Relaxed structures from a DFT study of interstitial Mg at the threading edge (a-type) dislocation in AlN (P63mc)

They can include metastable forms and reference structures, such as a clean host or a free molecule. Learned potentials proposed many of the starting structures, and made any amorphous part.

The defect in the perfect supercell (Al336MgN336, charge +1, net moment 1 μB), relaxed in r2SCAN:
673
Lattice="17.088 -18.8346 0 20.1949 18.8346 0 0 0 9.9566" pbc="T T T"
Al 18.621 -14.369 0.004
Al 35.736 -0.869 0.004
Al 32.598 4.498 0.001
Mg 16.011 -16.419 0.959
N 15.576 -14.412 1.855
N 18.638 -14.337 1.919
N 21.752 -14.347 1.884
N 10.871 -11.659 1.886
N 13.979 -11.666 1.888
N 17.087 -11.66 1.895
N 23.305 -11.657 1.885
N 20.205 -11.649 1.89
N 9.318 -8.968 1.882
N 12.425 -8.968 1.884
N 15.533 -8.967 1.885
N 18.642 -8.966 1.888
N 21.752 -8.963 1.885
N 24.857 -8.967 1.884
N 7.766 -6.279 1.88
N 10.873 -6.277 1.881
N 13.98 -6.276 1.882
N 17.088 -6.276 1.884
N 20.195 -6.276 1.884
N 23.303 -6.275 1.884
N 26.408 -6.277 1.884
N 29.514 -6.279 1.885
N 6.215 -3.589 1.878
N 9.321 -3.587 1.879
N 12.428 -3.586 1.88
N 15.535 -3.586 1.881
N 18.641 -3.586 1.882
N 21.748 -3.586 1.883
N 24.854 -3.586 1.883
N 27.96 -3.587 1.885
N 31.067 -3.589 1.889
N 1.546 -0.877 1.88
N 4.664 -0.899 1.869
N 7.77 -0.896 1.877
N 10.876 -0.896 1.879
N 13.982 -0.896 1.88
N 17.088 -0.896 1.881
N 20.194 -0.896 1.881
N 23.3 -0.896 1.882
N 26.406 -0.896 1.884
N 29.513 -0.896 1.885
N 32.622 -0.896 1.896
N 35.717 -0.901 1.919
N 3.086 1.79 1.879
N 6.219 1.798 1.879
N 9.326 1.796 1.88
N 12.431 1.795 1.88
N 15.536 1.795 1.88
N 18.641 1.795 1.881
N 21.746 1.795 1.881
N 24.852 1.795 1.883
N 27.959 1.795 1.885
N 31.073 1.798 1.888
N 34.25 1.789 1.855
N 7.771 4.487 1.882
N 10.877 4.486 1.881
N 13.982 4.485 1.881
N 17.088 4.485 1.881
N 20.194 4.484 1.881
N 23.299 4.484 1.882
N 26.405 4.485 1.883
N 29.512 4.486 1.886
N 32.622 4.484 1.899
N 9.323 7.177 1.883
N 12.428 7.175 1.882
N 15.534 7.174 1.882
N 18.64 7.174 1.881
N 21.747 7.174 1.881
N 24.853 7.174 1.882
N 27.959 7.175 1.883
N 10.874 9.866 1.883
N 13.98 9.864 1.883
N 17.087 9.863 1.883
N 20.193 9.863 1.882
N 23.3 9.863 1.881
N 26.407 9.864 1.881
N 15.532 12.551 1.885
N 18.64 12.552 1.885
N 21.747 12.552 1.882
N 24.855 12.552 1.88
N 17.084 15.233 1.89
N 20.193 15.243 1.884
N 23.301 15.24 1.879
Al 13.958 -15.234 2.506
Al 20.209 -15.245 2.469
Al 21.759 -12.551 2.478
Al 12.416 -12.545 2.482
Al 15.534 -12.55 2.469
Al 18.663 -12.526 2.485
Al 10.868 -9.859 2.474
Al 13.979 -9.854 2.475
Al 17.088 -9.852 2.481
Al 20.203 -9.852 2.478
Al 23.306 -9.861 2.474
Al 26.41 -9.865 2.473
Al 9.319 -7.172 2.471
Al 12.426 -7.168 2.472
Al 15.534 -7.166 2.473
Al 18.642 -7.167 2.475
Al 21.751 -7.168 2.474
Al 24.855 -7.173 2.473
Al 27.96 -7.177 2.473
Al 4.664 -4.49 2.468
Al 7.769 -4.484 2.468
Al 10.875 -4.481 2.47
Al 13.981 -4.479 2.471
Al 17.088 -4.479 2.472
Al 20.194 -4.48 2.473
Al 23.3 -4.482 2.473
Al 26.405 -4.485 2.473
Al 29.509 -4.489 2.475
Al 3.116 -1.797 2.455
Al 6.219 -1.796 2.466
Al 9.324 -1.793 2.468
Al 12.43 -1.791 2.469
Al 15.535 -1.791 2.47
Al 18.641 -1.791 2.471
Al 21.746 -1.792 2.472
Al 24.85 -1.794 2.473
Al 27.954 -1.797 2.474
Al 31.057 -1.8 2.481
Al 34.161 -1.828 2.485
Al 1.525 0.913 2.487
Al 4.668 0.891 2.455
Al 7.775 0.897 2.468
Al 10.88 0.898 2.469
Al 13.984 0.899 2.47
Al 17.088 0.898 2.47
Al 20.192 0.898 2.471
Al 23.296 0.897 2.472
Al 26.4 0.896 2.474
Al 29.504 0.893 2.476
Al 32.616 0.894 2.469
Al 6.223 3.589 2.471
Al 9.326 3.589 2.47
Al 12.43 3.588 2.47
Al 15.535 3.588 2.47
Al 18.64 3.588 2.47
Al 21.744 3.588 2.471
Al 24.848 3.588 2.472
Al 27.952 3.589 2.475
Al 31.053 3.592 2.482
Al 7.773 6.28 2.473
Al 10.877 6.278 2.471
Al 13.982 6.277 2.471
Al 17.087 6.277 2.471
Al 20.192 6.277 2.471
Al 23.298 6.278 2.471
Al 26.402 6.279 2.473
Al 29.506 6.282 2.476
Al 12.427 8.967 2.472
Al 15.533 8.966 2.472
Al 18.64 8.965 2.472
Al 21.747 8.966 2.471
Al 24.852 8.968 2.471
Al 27.958 8.971 2.472
Al 13.977 11.653 2.474
Al 17.086 11.653 2.474
Al 20.195 11.653 2.473
Al 23.302 11.655 2.47
Al 26.409 11.658 2.47
Al 15.526 14.336 2.478
Al 18.642 14.339 2.478
Al 21.751 14.342 2.471
Al 20.2 17.028 2.469
N 16.982 -16.98 2.604
Al 17.163 -15.11 2.735
Al 35.648 0.763 2.735
N 3.125 -1.815 4.348
N 4.688 0.892 4.348
N 13.98 -15.247 4.393
N 20.199 -15.23 4.367
N 12.422 -12.553 4.379
N 15.525 -12.548 4.369
N 18.654 -12.533 4.384
N 21.752 -12.549 4.378
N 10.872 -9.863 4.373
N 13.978 -9.855 4.372
N 17.087 -9.859 4.378
N 20.199 -9.853 4.377
N 23.303 -9.862 4.374
N 26.408 -9.865 4.372
N 9.322 -7.175 4.37
N 12.427 -7.17 4.371
N 15.534 -7.17 4.373
N 18.641 -7.17 4.374
N 21.749 -7.169 4.373
N 24.854 -7.173 4.373
N 27.96 -7.175 4.373
N 4.668 -4.494 4.366
N 7.771 -4.486 4.368
N 10.876 -4.483 4.369
N 13.982 -4.482 4.37
N 17.088 -4.481 4.371
N 20.194 -4.481 4.372
N 23.3 -4.482 4.372
N 26.406 -4.484 4.373
N 29.511 -4.486 4.375
N 6.221 -1.797 4.366
N 9.325 -1.794 4.367
N 12.43 -1.793 4.369
N 15.535 -1.792 4.37
N 18.641 -1.792 4.37
N 21.747 -1.792 4.371
N 24.852 -1.793 4.372
N 27.957 -1.795 4.374
N 31.062 -1.796 4.378
N 34.162 -1.816 4.384
N 7.78 0.896 4.366
N 10.88 0.897 4.368
N 13.984 0.898 4.369
N 17.088 0.898 4.37
N 20.193 0.898 4.37
N 23.298 0.897 4.371
N 26.402 0.896 4.372
N 29.504 0.895 4.373
N 32.61 0.901 4.369
N 6.22 3.59 4.371
N 9.325 3.589 4.369
N 12.43 3.588 4.369
N 15.535 3.588 4.37
N 18.641 3.588 4.37
N 21.746 3.588 4.37
N 24.852 3.588 4.372
N 27.958 3.588 4.374
N 31.063 3.59 4.379
N 7.77 6.281 4.372
N 10.875 6.279 4.371
N 13.981 6.278 4.37
N 17.087 6.278 4.37
N 20.193 6.278 4.37
N 23.3 6.278 4.371
N 26.406 6.278 4.372
N 29.513 6.279 4.375
N 12.426 8.968 4.372
N 15.533 8.967 4.372
N 18.64 8.967 4.371
N 21.747 8.967 4.371
N 24.855 8.967 4.37
N 27.962 8.968 4.371
N 13.977 11.656 4.373
N 17.085 11.656 4.374
N 20.194 11.656 4.372
N 23.302 11.655 4.37
N 26.412 11.655 4.369
N 15.526 14.341 4.377
N 18.637 14.343 4.379
N 21.749 14.344 4.371
N 20.182 17.029 4.367
N 1.612 0.863 4.453
N 17.098 -15.14 4.591
N 35.642 0.835 4.591
Al 17.087 -17.04 4.688
Al 1.57 -0.951 4.935
Al 4.669 -0.901 4.949
Al 3.163 1.807 4.935
Al 15.492 -14.301 5.03
Al 18.706 -14.295 5.037
Al 21.767 -14.342 4.965
Al 10.862 -11.65 4.966
Al 23.311 -11.653 4.965
Al 13.967 -11.637 4.96
Al 17.094 -11.645 4.965
Al 20.211 -11.637 4.973
Al 9.315 -8.964 4.961
Al 12.42 -8.957 4.961
Al 15.533 -8.957 4.964
Al 18.645 -8.957 4.965
Al 21.755 -8.958 4.965
Al 24.858 -8.966 4.963
Al 7.767 -6.278 4.958
Al 10.872 -6.272 4.959
Al 13.98 -6.271 4.961
Al 17.088 -6.27 4.962
Al 20.197 -6.271 4.963
Al 23.303 -6.274 4.963
Al 26.407 -6.278 4.962
Al 29.512 -6.283 4.963
Al 6.218 -3.591 4.956
Al 9.323 -3.586 4.957
Al 12.428 -3.584 4.959
Al 15.535 -3.583 4.96
Al 18.641 -3.583 4.961
Al 21.747 -3.584 4.961
Al 24.852 -3.587 4.962
Al 27.956 -3.591 4.963
Al 31.061 -3.597 4.966
Al 35.714 -0.981 5.037
Al 7.775 -0.897 4.955
Al 10.878 -0.895 4.957
Al 13.983 -0.894 4.959
Al 17.088 -0.894 4.959
Al 20.193 -0.895 4.96
Al 23.297 -0.896 4.961
Al 26.401 -0.898 4.962
Al 29.504 -0.901 4.965
Al 32.613 -0.91 4.966
Al 6.234 1.793 4.954
Al 9.331 1.795 4.958
Al 12.433 1.795 4.958
Al 15.536 1.795 4.959
Al 18.64 1.795 4.96
Al 21.744 1.795 4.96
Al 24.847 1.794 4.961
Al 27.947 1.794 4.962
Al 31.043 1.794 4.96
Al 34.112 1.806 5.03
Al 7.777 4.487 4.961
Al 10.879 4.486 4.96
Al 13.983 4.485 4.959
Al 17.087 4.484 4.96
Al 20.192 4.484 4.96
Al 23.296 4.484 4.96
Al 26.399 4.486 4.962
Al 29.5 4.489 4.966
Al 32.6 4.497 4.975
Al 9.325 7.177 4.961
Al 12.429 7.174 4.961
Al 15.534 7.173 4.96
Al 18.64 7.173 4.96
Al 21.745 7.173 4.96
Al 24.85 7.175 4.961
Al 27.954 7.178 4.962
Al 10.874 9.865 4.962
Al 13.979 9.861 4.962
Al 17.086 9.86 4.962
Al 20.193 9.86 4.961
Al 23.3 9.862 4.96
Al 26.406 9.864 4.96
Al 15.529 12.544 4.965
Al 18.64 12.545 4.965
Al 21.749 12.547 4.961
Al 24.858 12.549 4.958
Al 17.076 15.221 4.973
Al 20.197 15.227 4.965
Al 23.313 15.231 4.955
N 1.565 -0.985 6.808
N 3.189 1.828 6.807
N 15.483 -14.309 6.907
N 18.679 -14.321 6.909
N 21.761 -14.34 6.867
N 10.866 -11.653 6.865
N 17.092 -11.651 6.867
N 23.306 -11.654 6.864
N 13.965 -11.639 6.859
N 20.2 -11.648 6.874
N 9.317 -8.967 6.861
N 12.42 -8.959 6.861
N 15.533 -8.963 6.864
N 18.644 -8.962 6.865
N 21.752 -8.963 6.865
N 24.857 -8.966 6.862
N 7.767 -6.279 6.858
N 10.871 -6.274 6.859
N 13.98 -6.274 6.861
N 17.088 -6.274 6.862
N 20.196 -6.274 6.862
N 23.303 -6.275 6.862
N 26.408 -6.278 6.862
N 29.514 -6.281 6.863
N 6.216 -3.591 6.856
N 9.322 -3.587 6.857
N 12.428 -3.586 6.858
N 15.535 -3.585 6.86
N 18.642 -3.585 6.86
N 21.748 -3.585 6.861
N 24.854 -3.586 6.861
N 27.959 -3.589 6.863
N 31.064 -3.593 6.865
N 4.663 -0.898 6.854
N 7.773 -0.897 6.855
N 10.877 -0.896 6.857
N 13.983 -0.895 6.858
N 17.088 -0.895 6.859
N 20.194 -0.895 6.86
N 23.299 -0.896 6.861
N 26.404 -0.896 6.862
N 29.509 -0.898 6.865
N 32.617 -0.905 6.868
N 35.723 -0.944 6.909
N 6.239 1.797 6.854
N 9.332 1.796 6.857
N 12.433 1.796 6.858
N 15.536 1.795 6.858
N 18.641 1.795 6.859
N 21.745 1.795 6.86
N 24.849 1.795 6.86
N 27.949 1.795 6.861
N 31.043 1.797 6.859
N 34.115 1.818 6.907
N 7.775 4.489 6.86
N 10.879 4.487 6.859
N 13.983 4.485 6.859
N 17.088 4.485 6.859
N 20.193 4.484 6.859
N 23.298 4.485 6.86
N 26.402 4.486 6.861
N 29.505 4.487 6.865
N 32.603 4.495 6.875
N 9.323 7.177 6.861
N 12.429 7.175 6.86
N 15.534 7.174 6.86
N 18.64 7.174 6.86
N 21.746 7.174 6.86
N 24.852 7.174 6.86
N 27.957 7.176 6.862
N 10.874 9.866 6.861
N 13.98 9.863 6.862
N 17.086 9.863 6.862
N 20.193 9.862 6.861
N 23.3 9.861 6.859
N 26.407 9.862 6.859
N 18.639 12.55 6.864
N 21.748 12.547 6.86
N 24.858 12.546 6.857
N 15.531 12.55 6.865
N 17.08 15.237 6.874
N 20.192 15.231 6.867
N 23.312 15.224 6.854
N 17.123 -17.061 7.077
Al 1.702 0.811 7.24
Al 17.082 -15.175 7.371
Al 15.522 -12.496 7.448
Al 9.319 -7.171 7.449
Al 12.424 -7.163 7.45
Al 4.67 -4.499 7.447
Al 7.771 -4.485 7.447
Al 10.875 -4.479 7.448
Al 13.981 -4.478 7.449
Al 6.224 -1.798 7.443
Al 9.326 -1.793 7.446
Al 12.431 -1.791 7.448
Al 15.535 -1.79 7.449
Al 18.641 -1.79 7.449
Al 21.745 -1.792 7.45
Al 7.786 0.896 7.447
Al 10.883 0.898 7.447
Al 13.985 0.899 7.448
Al 17.088 0.899 7.448
Al 20.192 0.898 7.449
Al 23.295 0.897 7.45
Al 32.564 0.877 7.449
Al 35.664 0.866 7.371
Al 6.229 3.589 7.449
Al 9.329 3.589 7.448
Al 12.431 3.588 7.448
Al 15.535 3.588 7.448
Al 18.64 3.588 7.449
Al 21.744 3.587 7.449
Al 10.877 6.279 7.449
Al 13.982 6.277 7.449
Al 17.087 6.277 7.449
Al 20.192 6.277 7.449
Al 23.297 6.277 7.449
Al 21.746 8.965 7.449
Al 24.852 8.967 7.449
Al 23.303 11.653 7.449
Al 26.411 11.655 7.448
Al 21.754 14.336 7.449
Al 13.945 -15.226 7.476
Al 20.225 -15.245 7.467
Al 12.414 -12.539 7.455
Al 18.655 -12.53 7.485
Al 21.759 -12.548 7.457
Al 10.867 -9.855 7.452
Al 20.201 -9.851 7.458
Al 23.306 -9.86 7.454
Al 26.41 -9.865 7.451
Al 13.971 -9.84 7.452
Al 17.092 -9.846 7.454
Al 15.534 -7.163 7.452
Al 18.643 -7.164 7.452
Al 21.75 -7.168 7.453
Al 24.855 -7.173 7.452
Al 27.959 -7.178 7.452
Al 17.088 -4.478 7.45
Al 20.195 -4.479 7.451
Al 23.3 -4.482 7.451
Al 26.404 -4.486 7.452
Al 29.508 -4.491 7.453
Al 3.128 -1.826 7.452
Al 24.849 -1.794 7.451
Al 27.951 -1.798 7.453
Al 31.054 -1.806 7.454
Al 34.159 -1.819 7.485
Al 4.699 0.896 7.452
Al 26.394 0.896 7.451
Al 29.488 0.893 7.452
Al 24.847 3.588 7.45
Al 27.947 3.588 7.452
Al 31.046 3.59 7.455
Al 7.773 6.281 7.451
Al 26.401 6.279 7.451
Al 29.505 6.283 7.453
Al 12.427 8.967 7.451
Al 15.533 8.965 7.451
Al 18.64 8.965 7.45
Al 27.958 8.97 7.45
Al 13.977 11.653 7.453
Al 17.085 11.652 7.453
Al 20.194 11.652 7.451
Al 15.525 14.337 7.458
Al 18.639 14.337 7.457
Al 20.209 17.014 7.467
Al 17.302 -17.164 9.124
N 1.788 0.762 9.117
N 17.031 -15.215 9.308
N 15.521 -12.468 9.346
N 9.321 -7.174 9.348
N 12.425 -7.165 9.35
N 4.67 -4.499 9.346
N 7.772 -4.487 9.346
N 10.875 -4.481 9.347
N 13.982 -4.48 9.348
N 17.088 -4.48 9.35
N 6.226 -1.8 9.341
N 9.327 -1.794 9.346
N 12.431 -1.792 9.347
N 15.536 -1.792 9.348
N 18.641 -1.792 9.349
N 21.746 -1.792 9.349
N 7.785 0.897 9.346
N 10.882 0.898 9.347
N 13.984 0.898 9.347
N 17.088 0.898 9.348
N 20.193 0.898 9.348
N 23.297 0.897 9.349
N 32.539 0.864 9.346
N 35.673 0.93 9.308
N 6.217 3.591 9.349
N 9.324 3.59 9.348
N 12.43 3.589 9.348
N 15.535 3.588 9.348
N 18.64 3.588 9.348
N 21.746 3.588 9.349
N 10.875 6.279 9.349
N 13.981 6.279 9.349
N 17.087 6.278 9.349
N 20.193 6.278 9.349
N 23.3 6.278 9.349
N 18.64 8.968 9.35
N 21.747 8.967 9.349
N 24.854 8.967 9.349
N 27.962 8.968 9.35
N 23.301 11.656 9.349
N 26.412 11.654 9.348
N 21.747 14.346 9.349
N 20.183 -15.256 9.367
N 13.978 -15.246 9.387
N 12.425 -12.551 9.358
N 18.634 -12.558 9.382
N 21.747 -12.556 9.356
N 10.872 -9.862 9.352
N 20.194 -9.862 9.357
N 23.301 -9.864 9.353
N 26.408 -9.865 9.351
N 13.972 -9.841 9.352
N 17.091 -9.847 9.354
N 15.534 -7.166 9.351
N 18.643 -7.167 9.352
N 21.748 -7.172 9.352
N 24.854 -7.175 9.351
N 27.959 -7.176 9.351
N 20.195 -4.481 9.35
N 23.3 -4.483 9.351
N 26.405 -4.485 9.351
N 29.509 -4.489 9.353
N 3.13 -1.831 9.351
N 24.851 -1.794 9.35
N 27.954 -1.797 9.352
N 31.055 -1.806 9.355
N 34.174 -1.787 9.383
N 4.704 0.896 9.351
N 26.397 0.896 9.351
N 29.489 0.893 9.353
N 24.851 3.588 9.35
N 27.956 3.588 9.352
N 31.063 3.587 9.358
N 7.768 6.281 9.351
N 26.406 6.278 9.35
N 29.512 6.279 9.353
N 12.426 8.969 9.35
N 15.533 8.968 9.35
N 13.978 11.658 9.352
N 17.087 11.659 9.353
N 20.193 11.657 9.351
N 15.531 14.349 9.357
N 18.641 14.351 9.356
N 20.197 17.056 9.367
Al 15.509 -14.217 9.843
Al 34.048 1.749 9.843
Al 21.753 -14.351 9.942
Al 20.203 -11.654 9.949
Al 23.307 -11.657 9.942
Al 10.861 -11.65 9.942
Al 13.953 -11.614 9.948
Al 9.315 -8.964 9.939
Al 15.533 -8.951 9.941
Al 18.648 -8.953 9.945
Al 21.753 -8.963 9.943
Al 24.857 -8.967 9.941
Al 12.416 -8.95 9.942
Al 7.767 -6.278 9.937
Al 10.871 -6.27 9.938
Al 13.979 -6.269 9.939
Al 17.089 -6.269 9.941
Al 20.197 -6.271 9.941
Al 23.302 -6.275 9.941
Al 26.407 -6.279 9.941
Al 29.512 -6.284 9.942
Al 6.219 -3.592 9.934
Al 9.323 -3.585 9.936
Al 12.428 -3.583 9.937
Al 15.535 -3.582 9.938
Al 18.642 -3.583 9.939
Al 21.747 -3.584 9.94
Al 24.852 -3.588 9.94
Al 27.955 -3.592 9.942
Al 31.059 -3.601 9.945
Al 1.588 -0.908 9.925
Al 4.676 -0.905 9.926
Al 7.776 -0.897 9.934
Al 10.879 -0.895 9.936
Al 13.983 -0.894 9.937
Al 17.088 -0.894 9.938
Al 20.193 -0.895 9.938
Al 23.297 -0.896 9.939
Al 26.399 -0.899 9.941
Al 29.5 -0.904 9.942
Al 3.134 1.77 9.925
Al 6.24 1.796 9.938
Al 9.333 1.796 9.937
Al 12.433 1.796 9.937
Al 15.536 1.795 9.937
Al 18.64 1.795 9.938
Al 21.743 1.795 9.939
Al 24.844 1.794 9.94
Al 27.939 1.794 9.943
Al 31.015 1.795 9.948
Al 7.774 4.488 9.938
Al 10.878 4.486 9.938
Al 13.983 4.485 9.938
Al 17.087 4.484 9.938
Al 20.192 4.484 9.938
Al 23.296 4.485 9.939
Al 26.398 4.486 9.94
Al 29.499 4.49 9.943
Al 9.324 7.176 9.94
Al 12.429 7.174 9.939
Al 15.534 7.174 9.939
Al 18.64 7.173 9.939
Al 21.745 7.173 9.938
Al 24.85 7.175 9.939
Al 27.954 7.178 9.941
Al 10.874 9.864 9.94
Al 13.98 9.862 9.94
Al 17.087 9.862 9.94
Al 20.193 9.862 9.939
Al 23.299 9.862 9.938
Al 26.406 9.864 9.939
Al 15.532 12.549 9.943
Al 21.747 12.55 9.938
Al 24.858 12.547 9.938
Al 18.641 12.551 9.942
Al 17.087 15.237 9.949
Al 20.197 15.244 9.942
Al 23.313 15.224 9.938
Al 17.103 -11.623 9.954
Al 32.598 -0.928 9.954
